Calculations on In3Ga2BSb6 [P3m1] with PET-OMAD-S (machine-learned potential) yield an average volume per atom of 29.6 Å³/atom.